DFT results

SrPbMo2O8 (I-4) / r²SCAN+rVV10 / shear elastic modulus 32 GPa / Young's modulus (Y) 85 GPa
Ag<sub>2</sub>CdGeS<sub>4</sub> (Pc) / r²SCAN+rVV10 / shear elastic modulus 14 GPa / Young's modulus (Y) 40 GPa
Li<sub>4</sub>Ca<sub>3</sub>Si<sub>2</sub>N<sub>6</sub> (C2/m) / DFT (r2SCAN) / shear elastic modulus 84 GPa / Young's modulus (Y) 197 GPa
AlTaN2 (P3m1) / DFT (r2SCAN) / shear elastic modulus 132 GPa / Young's modulus (Y) 339 GPa
TiTaMoC<sub>3</sub> (Cmcm) / DFT (r2SCAN) / shear elastic modulus 221 GPa / Young's modulus (Y) 540 GPa
Co<sub>5</sub>Ir (R-3m) / DFT (r2SCAN) / shear elastic modulus 119 GPa / Young's modulus (Y) 305 GPa
cubic BAs (F-43m) / DFT (r2SCAN) / shear elastic modulus 137 GPa / Young's modulus (Y) 310 GPa; vs measured: shear modulus = 128 GPa (zincblende, single crystal, averaged), Young's modulus = 388 GPa (cubic, single crystal)
Ga4As2O9 (Cccm) / DFT (r2SCAN) / shear elastic modulus 60 GPa / Young's modulus (Y) 157 GPa
Hf15NbGe16 (Cm) / DFT (LDA) / shear elastic modulus 79 GPa / Young's modulus (Y) 201 GPa
Ni-diopside (CaNiSi<sub>2</sub>O<sub>6</sub>) / DFT (r2SCAN) / shear elastic modulus 69 GPa / Young's modulus (Y) 176 GPa
CsCu<sub>5</sub>AuP<sub>2</sub> (P3m1) / DFT (r2SCAN) / shear elastic modulus 22 GPa / Young's modulus (Y) 59 GPa
LT-Mg<sub>2</sub>NiH<sub>4</sub> / DFT (r2SCAN) / shear elastic modulus 41 GPa / Young's modulus (Y) 99 GPa
Hf2ON2 (Ibca) / DFT (r2SCAN) / shear elastic modulus 109 GPa / Young's modulus (Y) 283 GPa
RbDyS<sub>2</sub> (R-3m) / r²SCAN+rVV10 / shear elastic modulus 31 GPa / Young's modulus (Y) 77 GPa
TiTaS (P4/nmm) / DFT (r2SCAN) / shear elastic modulus 51 GPa / Young's modulus (Y) 121 GPa
PdIn<sub>2</sub>O<sub>4</sub> (P2<sub>1</sub>/c) / r²SCAN+rVV10 / shear elastic modulus 62 GPa / Young's modulus (Y) 166 GPa
Cu3P (P63/mmc) / r²SCAN+rVV10 / shear elastic modulus 25 GPa / Young's modulus (Y) 71 GPa
CuAl<sub>2</sub>PN<sub>4</sub> (Pnma) / DFT (r2SCAN) / shear elastic modulus 104 GPa / Young's modulus (Y) 268 GPa
RaPb2TeSe2 (P-3m1) / DFT (r2SCAN) / shear elastic modulus 23 GPa / Young's modulus (Y) 58 GPa
HfPt<sub>4</sub> (P4/m) / DFT (r2SCAN) / shear elastic modulus 97 GPa / Young's modulus (Y) 258 GPa
Cs<sub>2</sub>Y<sub>2</sub>Ti<sub>3</sub>O<sub>10</sub> (C2/c) / r²SCAN+U+rVV10 / shear elastic modulus 47 GPa / Young's modulus (Y) 118 GPa
NaSr<sub>3</sub>SiS<sub>3</sub> (Pban) / DFT (r2SCAN) / shear elastic modulus 27 GPa / Young's modulus (Y) 67 GPa
Lu<sub>3</sub>Sb<sub>5</sub>O<sub>12</sub> (I-43m) / DFT (r2SCAN) / shear elastic modulus 48 GPa / Young's modulus (Y) 120 GPa
Th2S3-type Ti<sub>2</sub>O<sub>3</sub> / r²SCAN+U / shear elastic modulus 137 GPa / Young's modulus (Y) 338 GPa; vs measured: Ti2O3 (R-3c): shear modulus = 94.5 GPa